Calculated properties

Within LAK on r²SCAN geometries, an O atom (bonded to 2 In and 2 Zn; 3.31 Å from the defect) at an O vacancy holding one H (charge +1; as H on metal; the missing O was bonded to 1 In and 2 Ga; nearest metals Ga at 1.6 Å, Ga at 2.8 Å, In at 2.8 Å, In at 2.9 Å and Zn at 3.2 Å) in amorphous In-Ga-Zn oxide (In:Ga:Zn = 1:2:1) (remark: such values missed their lab check; a learned potential made the glass) is found to have a quadrupole coupling C_Q of ¹⁷O of -1.90 MHz. Within hybrid DFT (HSE06), an In vacancy near the interface of Al2O3 on In-terminated InP(001) (1.2 Å into the InP from interface 1, the upper cation-terminated (001) face of InP against Al2O3, at a site bonded to 2 O + 2 P) (remark: one site in one model; includes a wider rearrangement of the stack; not converged with the cell's size; this method missed its lab check; includes rebonding) is found to have a mass-weighted displacement ΔQ between the charge states (+1/-1) of 19.3 amu^½ Å. Within HSE06-D3(BJ)//r²SCAN+rVV10, the ligand transfer F* + B(OCH3)3 → OCH3* + BF(OCH3)2, which hands OCH3 to a top Ga atom (originally bonded to 3 F and 2 O) on fluorinated beta-Ga₂O₃(010), 11.6 F/nm² (A = 1.37 nm² per surface cell) (remark: r2SCAN+rVV10 missed its lab check on barriers; a higher saddle may lie on the way; a lower path may exist; the saddle may be that of another motion; the surface is metastable, as it has a lower form) is found to have an activation barrier (from the adsorbed state) of 1.53 eV, a transition-state energy (relative to the separated reactants) of -0.31 eV, a reverse barrier (from the adsorbed products) of 0.07 eV and an overall barrier (largest rise from any state to a later one, desorption included) of 1.65 eV. The H interstitial in 2H-tungsten(IV) selenide (spin-polarized, total moment 0 μB at charge state +1 and 1 μB at charge state 0) was studied in DD-r²SCAN, where its transition level above valence band (+1/0) equals 1.17 eV and its transition level below conduction band (+1/0) equals 0.28 eV. an orthorhombic (Pca2_1) HfO₂(001) ferroelectric capacitor with W(110) electrodes at zero bias (8 cation monolayers, bcc W strained onto the film, atomically abrupt single-domain film, P referred to the centrosymmetric cubic fluorite structure, at the upper interface 1/2 O removed and 1/2 N added per outermost cation, P pointing to the upper interface) was studied in r²SCAN+rVV10 (remark: not checked against measurements; includes any change in the interface's reconstruction), where its energy change from the stoichiometric interface (relative to O2 and N2 at 0 K, uncorrected) equals 2.22 eV per O replaced. An N atom (in C6H16HfN2O; bonded to 2 C and Hf; N-C 1.44 to 1.45 Å, N-Hf 2.16 Å) of the adsorbed product of the step O-Hf(NEtMe)3* + O → O-HfO(NEtMe)2* + NEtMe (earlier: Hf(NEtMe)4 binds at O-H and loses NEtMe as HNEtMe) on SiO₂(101) (α-cristobalite, single SiOH: 4.9 nm⁻²) (adsorption density 0.61 nm⁻²) was studied in PBEsol ΔSCF on r²SCAN+rVV10 geometries (remark: its lab check passed, but had no case like this; the product may have lower forms; less sure, as electrons probably drifted into a level that the hole pulls down; about the mean of a spin-split line), where its core-level N 1s binding energy (from the vacuum level of the adsorbate-free surface, calibrated to one measured line) equals 403.94 eV. the second transition state in the aqueous cleavage of the Si-Si bond of Si(OSiH3)(SiH3)2-SiH3 (a cluster model of silicon under its native oxide) by OH⁻ (3 further explicit waters, etchant at 1 mol/L, associative path; at this point: Si-Si breaks) was studied in B3LYP-D4/C-PCM, where its Si-Si distance (bond to the leaving group) equals 3.747 Å and its magnitude of the imaginary frequency equals 31 cm-1. An O atom (bonded to 3 In and 1 Ga; 3.48 Å from the defect) at interstitial H (charge +1; as a hydroxyl; nearest metals In at 2.5 Å, In at 2.7 Å, Ga at 2.7 Å, In at 2.7 Å and In at 2.9 Å) in amorphous indium-gallium oxide (2:1 In:Ga) was studied in DFT (r2SCAN) (remark: such values missed their lab check; a learned potential made the glass), where its quadrupole coupling C_Q of ¹⁷O equals 2.49 MHz and its field-gradient asymmetry η equals 0.53. The band of the O-H stretch of hydrogen-bonded OH bonded to two Hf (the higher in wavenumber of 2 such; one mode per cell) at the reacting site after the step O-H* + O-HfCl3* → (O)2HfCl2* + HCl (earlier: HfCl4 binds at O-H and loses Cl as HCl; one surface proton had also moved) on hydroxylated monoclinic HfO₂(001) slab carrying 7.6 bridging OH groups per square nanometer (A_cell = 1.1 nm²) was studied in rev-vdW-DF2 (remark: not checked against measurements; the product may have lower forms), where its infrared intensity (per cell, field normal to the surface) equals 2.5 km/mol. the reaction SiBrCl* → SiCl* + Br* on Si-terminated ZrSi₂(021) (axes c < a < b) was studied in optB88-vdW//rev-vdW-DF2 (remark: not checked against measurements), where its reaction energy (each species adsorbed separately) equals -0.85 eV. Within DFT (r2SCAN), a C–Cl defect pair (C(Si)–Cl(C)) in 4H-carborundum (ground-state configuration in each charge state) (remark: its two charges lie on unlike sites or axes; not checked against measurements) is found to have a transition level above valence band (+2/+1) of 1.57 eV, a pressure coefficient of the transition level's height above the valence band (+2/+1) of -4 meV/GPa and a pressure coefficient of the transition level's depth below the conduction band (+2/+1) of 6 meV/GPa. Within transition-state theory on RPBE with r²SCAN+rVV10's prefactor, a lone W adatom on stepped Mg(0001) at the B step (triangular microfacet) (remark: the same calculation in r2SCAN+rVV10 missed its lab check on barriers; the adatom is metastable, as it's lower once it enters or rearranges the surface; functionals disagree on its spin; the prefactor is assumed, and may be tenfold off) is found to have a rate per path of hopping along the step's foot (25 °C) of 3e+09 s⁻¹, a rate per path of hopping along the step's foot (100 °C) of 1e+10 s⁻¹ and a rate per path of hopping along the step's foot (250 °C) of 3.9e+10 s⁻¹. Within rev-vdW-DF2//r²SCAN+rVV10, the reaction 1/2 O2(g) → O(surface) on O-adsorbed Rh(111) (θ = 5.4 O/nm², initially adsorbate-free surface) (A = 0.75 nm² per surface cell) (remark: r2SCAN+rVV10 missed its lab check; r2SCAN+rVV10's magnetism here may be an artefact) is found to have a mean reaction energy (from zero up to this coverage) of -2.08 eV and a mean reaction energy (from 4.0 per nm² up to this coverage) of -1.75 eV. A C–Ti defect pair (C(S)–Ti(Mo)) in 2H-moly disulfide (2H polytype, at the measured lattice, charge 0, Cs symmetry, atom: the defect's C, with 2 Mo, 1 S and 1 Ti as neighbours) was studied in DFT (r2SCAN), where its on-site force constant (stiffest axis, with all other atoms held) equals 17.7 eV/Å², its on-site force constant (middle axis, with all other atoms held) equals 13.4 eV/Å² and its on-site force constant (softest axis, with all other atoms held) equals 8.09 eV/Å². Within transition-state theory on r²SCAN+rVV10 with PBEsol's prefactor, a single Au adatom at a close-packed step of Ta(110) (remark: this method missed its lab check on barriers; the slab's magnetism may be an artefact) is found to have a rate per path of hopping along the step's foot (25 °C) of 23000 s⁻¹, a rate per path of hopping along the step's foot (100 °C) of 860000 s⁻¹, a rate per path of hopping along the step's foot (250 °C) of 5.3e+07 s⁻¹ and a rate per path of hopping along the step's foot (400 °C) of 5.2e+08 s⁻¹. Within harmonic transition-state theory on r²SCAN+rVV10//rev-vdW-DF2, the reaction Al(CH3)2* + NiCl2* → Al(CH3)2Cl* + NiCl* on Al-terminated NiAl(100) (remark: the same calculation in rev-vdW-DF2 missed its lab check on barriers; close to its periodic image, so may depend on the cell's size; further bonds break past the saddle) is found to have a log10 of the forward rate constant in s⁻¹ (200 °C, per site at unit coverages) of 6.8, a log10 of the forward rate constant in s⁻¹ (300 °C, per site at unit coverages) of 7.8, a log10 of the forward rate constant in s⁻¹ (400 °C, per site at unit coverages) of 8.5 and a log10 of the backward rate constant in s⁻¹ (300 °C, per site at unit coverages) of 9.3. Within r²SCAN with a full core hole, an O atom (neighbours Ga at 1.89 Å (which has 4 O), Ga at 1.90 Å (5 O), Zn at 2.01 Å (4 O), Zn at 2.45 Å (5 O)) in amorphous Ga-Zn oxide (Ga:Zn = 1:2) (defect-free, quenched sample 1, 1 eV broadening, energy scale calibrated to ZnO's measured peak) (remark: not checked against measurements; a learned potential made the glass) is found to have a peak cross-section of the O K-edge absorption (1st of 4 peaks) of 1.09 Mb, a peak cross-section of the O K-edge absorption (2nd of 4 peaks) of 0.87 Mb, a peak cross-section of the O K-edge absorption (3rd of 4 peaks) of 0.78 Mb and a peak cross-section of the O K-edge absorption (4th of 4 peaks) of 0.31 Mb. Within hybrid DFT (HSE06), missing O atom with N added, near the boundary of amorphous HfO₂ on amorphous Al₂O₃ (at a depth of 0.1 Å in amorphous Al₂O₃ from interface 1) (remark: one site in one model) is found to have a net spin moment (charge state +2) of 1 μB, a length of the N atom's shortest bond, to O (charge state +2) of 1.338 Å, an intrinsic atomic orbital (IAO) charge of the N atom (charge state +2) of -0.32 e and a largest Hirshfeld spin of one atom, on N (charge state +2) of 0.56 μB. Within DFT (r2SCAN), an O atom (bonded to 3 In and 1 Zn; 3.31 Å from the defect) at an O vacancy holding one H (charge -1; as H on metal; the missing O was bonded to 1 In and 2 Zn; nearest metals Zn at 1.2 Å, In at 1.8 Å, Zn at 2.0 Å, Zn at 3.2 Å and Zn at 3.3 Å) in amorphous In-Ga-Zn oxide (In:Ga:Zn = 2:1:3) (remark: not checked against measurements; a learned potential made the glass; it may ionize in a larger cell; metals trap two of the electrons, and in HSE06 such forms are almost never as stable as charge +1; without the cell's charged background, about 0.2 eV higher per unit of positive charge; with the core hole its sign may differ) is found to have an initial-state O 1s binding-energy shift (relative to its element's mean in the defect-free film) of -0.48 eV and an initial-state O 1s binding-energy shift (relative to the same atom without the defect) of -0.33 eV. a single Mg adatom on TiN(111), with a full layer of O in the places of the next N was studied in r²SCAN+rVV10 (remark: this method missed its lab check on barriers; an idealized termination), where its hopping diffusion barrier in the easiest direction equals 0.684 eV. An O atom (bonded to 3 Ga; 3.54 Å from the defect) at an O vacancy (charge +2; the missing O was bonded to 1 In and 2 Ga; nearest metals Ga at 1.7 Å, Ga at 2.3 Å, In at 2.5 Å, Ga at 3.0 Å and Ga at 3.2 Å) in amorphous indium-gallium oxide (1:5 In:Ga) was studied in DFT (r2SCAN) (remark: such values missed their lab check; a learned potential made the glass), where its quadrupole coupling C_Q of ¹⁷O equals 5.11 MHz and its field-gradient asymmetry η equals 0.51. A surface Ni atom (bonded to H and 9 Ni; level with the adsorbate-free surface's top heavy atom; one of 2 alike) beside the adsorbed product of the step NH3 → NH2* + H* (NH3 dissociates at a bond to H) on bare Ni(111) (coverage 1.20 per nm²) was studied in PBEsol ΔSCF on r²SCAN+rVV10 geometries (remark: its calibration, in a metal, may not carry over; the product may have lower forms; about the mean of a spin-split line), where its core-level Ni 2p3/2 binding energy (from the Fermi level, calibrated to one measured line) equals 851.88 eV. a Ga dangling bond (backed by three N) with added H near the interface of SiO2 on GaN(1-100) (0.6 Å into the GaN from interface 1) was studied in DFT (r2SCAN) (remark: one site in one model; a lower structure may be missing; the passivant doesn't stay bonded at the defect; the defect moves or rebonds away from this site; its depth differs with its charge; not checked against measurements), where its binding energy (positive if bound) relative to a free H atom (charge +1 before and after) equals 1.85 eV. Within PBEsol on rescaled r²SCAN geometries, one P atom captured by the Ir monovacancy in tetragonal iridium(IV) oxide (P4₂/mnm) (nearest neighbors of P: 6 O) (remark: not checked against measurements) is found to have a binding energy of interstitial P to the vacancy (positive if they attract, without zero-point energy) of 7.41 eV and a binding energy of interstitial P to the vacancy (positive if they attract, with zero-point energy from r2SCAN) of 7.46 eV. Within DFT (r2SCAN), the recoil ejection of SiHCl from the surface of Si(100)-(2×1), with one H on each dimer atom, then modified (added HCl: 2.5 per nm²) (kick along the outward normal to the group SiHCl as a whole, which has 2 Si-Si bonds to the surface and whose Si lies 3.12 Å below the highest atom, 1.18 nm² cell at 0 K) (remark: Bader's method divides the host's own bonds unreliably) is found to have a Bader charge of the kicked Si (before the kick) of 1.19 e and a mean Bader charge of the Si bonded to it (before the kick) of 0.01 e. Within PBEsol on rescaled r²SCAN geometries, a free-standing 0.62 nm thick (010) film of TiSi2 (Fddd) (with a the shortest axis and c the longest, 9 atomic layers, both faces Si-terminated and cut 0.72 Å above the next Ti layer, with 4.9 O atoms/nm² adsorbed in an ordered layer on the top face, 300 K, current along [10-1]) (remark: not checked against measurements; very sensitive to the Fermi level) is found to have a ballistic conductance per width (Fermi level shifted by -0.2 eV) of 1.55 G₀/nm, a ballistic conductance per width (Fermi level shifted by -0.1 eV) of 1.24 G₀/nm, a ballistic conductance per width (Fermi level shifted by +0.1 eV) of 2.65 G₀/nm and a ballistic conductance per width (Fermi level shifted by +0.2 eV) of 2.98 G₀/nm. the gas-phase protolysis Mo(OH)3F3 + H2O → Mo(OH)4F2 + HF was studied in PBE0-D3(BJ)//ωB97X-D3(BJ) (remark: the same calculation in ωB97M-V missed its lab check on activation energies), where its activation enthalpy at 298 K (from separated reactants, singlet path) equals 40.5 kJ/mol. Within DFT (r2SCAN), C trapped at a vacancy of N in WN (Pm-3m) (C next to 4 W, including the vacancy's formation, C taken from CH4 with release of H2, removed N referred to the pure element) (remark: not checked against measurements) is found to have a solution energy (without zero-point energy) of 3.49 eV and a solution energy (with zero-point energy) of 2.95 eV. Within r²SCAN+rVV10, one Sc atom on free-standing pristine monolayer 1T-HfS2 (where it lands) (remark: the spin state depends on the k-mesh) is found to have a Hirshfeld moment of Sc of 0.55 μB and a net spin moment of 3 μB. A C–Ge defect pair (C(Si)–Ge(Si)) in β-trisilicon tetranitride (net spin moment: 1 μB for charge +1, 0 μB for charge 0, metastable defect configuration for charge 0) was studied in HISS (remark: other motions may carry the capture; one vibration describes it poorly; from an extrapolated curve; such barriers missed their lab check, and real ones can be far lower), where its Marcus capture barrier (electron capture at charge +1) equals 2.19 eV. Within DD-RSH-CAM, a Ta substitutional on Mg in cubic Mg₃CdTe₄ (P-43m) (ordered phase of the alloy) is found to have an emission width at 300 K (hole capture at charge 0) of 0.28 eV. Within DFT (r2SCAN), cubic aluminium arsenide (F-43m) ((111)[11-2] shear superimposed on a constant hydrostatic tensile stress of 2 GPa, other stress components relaxed, stress and strain relative to the hydrostatic state) is found to have a volume change (at 42% shear strain) of -6.2 %, a volume change (at 45.5% shear strain) of -7.5 %, a volume change (at 49% shear strain) of -8.8 % and a volume change (at 52.5% shear strain) of -10.2 %.